Simulation summary

According to DFT (PBEsol), the band of the antisymmetric C-H stretch of CH3 bonded to Ru and Si (2 modes per cell) at the reacting site after the step SiHMe3 → SiMe3* + H* on pristine Ru(0001) (A_cell = 1.0 nm²) (remark: such values missed their lab check in r2SCAN+rVV10; the product may have lower forms) has a mean harmonic wavenumber weighted by IR intensity of 3050 cm⁻¹.

At the r²SCAN+rVV10 level, a gain peak (mostly the bend of NH bonded to two Si) in the infrared difference spectrum (after less before, reacting groups only, field normal to the surface, 20 cm-1 line width) of the step N-H* + HfCl4 → N-HfCl3* + HCl on β-Si3N4(0001) functionalized with NH2 at 6.0/nm² and NH at 6.0/nm² (A_cell = 1.5 nm²) (remark: such values missed their lab check in r2SCAN+rVV10; the product may have lower forms) shows a wave number (harmonic) of 1159 cm⁻¹.

At the rev-vdW-DF2 level, the band of the O-H stretch of OH bonded to Si and Zr (one mode per cell) at the reacting site before the step Zr-O-H* + Hf(NMe2)4 → Zr-O-Hf(NMe2)3* + HNMe2 (earlier: ZrCl4 binds at O-H and loses Cl as HCl, then H2O replaces the grafted group's Cl with OH, releasing HCl (three times)) on OH-terminated α-cristobalite SiO2(101) with 4.9 single Si-OH groups per nm² (A_cell = 1.6 nm²) (remark: such values missed their lab check in r2SCAN+rVV10) shows a wave number (harmonic) of 3581 cm⁻¹.

According to r2SCAN meta-GGA, Be on In's site next to Si on In's site in zinc-blende InP (space group F-43m) (charge 0, Cs symmetry, local vibrational mode: the 5th highest of 12 found about its light atoms) (remark: further local modes may be missing; the cell may be too small) has a wave number within the harmonic approximation of 397 cm⁻¹ and an ω_harm (defect ²⁸Si → ³⁰Si) of 389 cm⁻¹.

According to RPBE at r²SCAN's lattice, a H interstitial defect (H_i) in c-BAs (charge 0, C3v symmetry, local vibrational mode: the highest of 4, mainly a stretch of B-H) (remark: rough, as the stretch pulls hard on its neighbours) has a harmonic wavenumber for a supercell of 64 lattice sites with single-k-point sampling of 2384 cm⁻¹.

At the rev-vdW-DF2 level, the band of the O-H stretch of OH bonded to two Hf (4 modes per cell) on hydroxylated m-HfO2(001) surface at a bridging OH coverage of 7.6 nm⁻² (A_cell = 1.1 nm²) (remark: such values missed their lab check in r2SCAN+rVV10) shows a mean harmonic wavenumber weighted by IR intensity of 3699 cm⁻¹.

At the r²SCAN+rVV10 level, the band of the bend of OH bonded to Al and In (the lower in wavenumber of 2 such; 2 modes per cell) at the reacting site after the step O-H* + AlMe3 → O-AlMe2* + CH4 on amorphous InGaZnO4 with 6.9 OH per nm² (1.2 nm² cell) (remark: such values missed their lab check in r2SCAN+rVV10; one small patch, and a learned potential made the glass; the product may have lower forms; less sure, as it couples to atoms that were held) shows a mean harmonic wavenumber weighted by IR intensity of 400 cm⁻¹ and a vibrational wavenumber in the harmonic approximation with hydrogen exchanged for deuterium of 359 cm⁻¹.

According to PBEsol at r²SCAN's lattice, the Mg-O pair (Mg_Ga–O_As) in GaAs (charge -2, Cs symmetry, local vibrational mode: the highest of 3) has a harmonic wavenumber for a supercell of 64 lattice sites with single-k-point sampling of 489 cm⁻¹.

At the DFT (PBEsol) level, the band of the bend of OH bonded to two Al (the 3rd highest in wavenumber of 3 such; one mode per cell) at the reacting site before the step O-H* + SiPh(OMe)3 → O-SiPh(OMe)2* + MeOH on hydroxyl-covered (0001) face of alpha-Al2O3 with 15.3 bridged OH groups/nm² (A_cell = 1.4 nm²) (remark: such values missed their lab check in r2SCAN+rVV10; less sure, as it couples to atoms that were held) shows a wave number (harmonic) of 738 cm⁻¹.

At the HSE06 hybrid DFT level, the Al-N pair (Al_Ge–N_Ge) in Ge (at the measured lattice, charge 0, C3v symmetry, local vibrational mode: the 3rd highest of 4, shared by the defect's N and Al, 2-fold degenerate) shows a harmonic wavenumber for a supercell of 64 lattice sites with single-k-point sampling of 336 cm⁻¹.

According to HSE06 at r²SCAN's lattice, the C-Sc pair (C_N–Sc_Al) in AlN (charge +3, C1 symmetry, local vibrational mode: the only one, mainly a stretch of N-C) has a wave number within the harmonic approximation of 1239 cm⁻¹.

At the PBEsol at r²SCAN's lattice level, the La-Si pair (La_Zr–Si_Hf) in ordered Hf0.5Zr0.5O2 (space group Pc, monoclinic) (polar orthorhombic phase, Hf and Zr in alternate (001) planes, charge -1, C1 symmetry, local vibrational mode: the 3rd highest of 3) (remark: its lab check passed, but had no case like this; may lie within the host's longitudinal optical band) shows a wave number within the harmonic approximation of 776 cm⁻¹.

According to PBEsol at r²SCAN's lattice, the Sn-F pair (Sn_Ga–F_i) in GaN (charge 0, Cs symmetry, local vibrational mode: the 3rd highest of 6, mostly of atoms other than the defect's F) (remark: may lie within the host's longitudinal optical band) has a wave number within the harmonic approximation of 760 cm⁻¹.

According to HSE06 at r²SCAN's lattice, the N-Zr pair (N_O–Zr_La) in A-type La2O3 (charge +3, at a 4-fold site of O, C1 symmetry, local vibrational mode: the only one found about its light atoms, mainly a stretch of O-N) (remark: its lab check passed, but had no case like this) has a wave number within the harmonic approximation of 1141 cm⁻¹.

According to rev-vdW-DF2, the band of the scissor of CH2 bonded to C and N (mixed with the antisymmetric deformation of CH3 bonded to C; 3 modes per cell) at the reacting site after the step Si-H* + Hf(NEt2)4 → Si-Hf(NEt2)3* + HNEt2 on Si(100)-(2×1), with one H on each dimer atom (1.2 nm² cell) (remark: the product may have lower forms) has a mean harmonic wavenumber weighted by IR intensity of 1452 cm⁻¹.

At the rev-vdW-DF2 level, the band of the C-O stretch of CO bonded to Mo (the highest in wavenumber of 3 such; one mode per cell) at the reacting site after the step Mo(CO)6 → Mo(CO)5* + CO* on pristine W(110) (A_cell = 1.1 nm²) (remark: such values missed their lab check in r2SCAN+rVV10; the product may have lower forms) shows a wave number (harmonic) of 2040 cm⁻¹.

At the RPBE at r²SCAN's lattice level, substitutional Si on the Y site (Si_Y) in cubic Y2O3 (space group Ia-3, cubic) (charge +2, C1 but nearly C2 symmetry, local vibrational mode: the 3rd highest of 4) (remark: its lab check passed, but had no case like this) shows a wave number within the harmonic approximation of 731 cm⁻¹.

According to r²SCAN+rVV10, the band of the antisymmetric C-H stretch of CH3 bonded to N (mixed with the C-H stretch of CH3 bonded to Si; the lower in wavenumber of 2 such; 2 modes per cell) at the reacting site after the step SiMe3(NMe2) → SiMe3* + NMe2* on bare beta-Ga2O3 (010) (A_cell = 1.4 nm²) (remark: such values missed their lab check in r2SCAN+rVV10; the product may have lower forms) has a mean harmonic wavenumber weighted by IR intensity of 3064 cm⁻¹, a Morse estimate of the anharmonic vibrational wave number of 2934 cm⁻¹ and a vibrational wavenumber in the harmonic approximation with hydrogen exchanged for deuterium of 2268 cm⁻¹.

According to r²SCAN+rVV10, the band of the Mo-N stretch of N bonded to Mo and three Ti (mixed with the symmetric Ti-N stretch of N bonded to Mo and three Ti; one mode per cell) at the reacting site after the step N-H* + MoO2Cl2 → N-MoO2Cl* + HCl on TiN(111), with a full layer of NH in the places of the next N (0.9 nm² cell) (remark: such values missed their lab check in r2SCAN+rVV10; an idealized termination; the product may have lower forms) has a wave number (harmonic) of 799 cm⁻¹ and a vibrational wavenumber in the harmonic approximation with hydrogen exchanged for deuterium of 787 cm⁻¹.

At the r²SCAN+rVV10 level, the band of the symmetric C-H stretch of CH3 bonded to Si (3 modes per cell) at the reacting site after the step SiMe3(NMe2) → SiMe3* + NMe2* on pristine Rh(111) (A_cell = 1.0 nm²) (remark: such values missed their lab check in r2SCAN+rVV10; the product may have lower forms) shows a mean harmonic wavenumber weighted by IR intensity of 2976 cm⁻¹, a Morse estimate of the anharmonic vibrational wave number of 2845 cm⁻¹ and a vibrational wavenumber in the harmonic approximation with hydrogen exchanged for deuterium of 2136 cm⁻¹.

At the DFT (PBEsol) level, the Se-H pair (Se_S–H_i) in 2H-MoS2 (2H polytype, at the measured lattice, charge 0, C1 symmetry, local vibrational mode: the highest of 3, mainly a stretch of S-H) shows a wave number within the harmonic approximation of 1756 cm⁻¹.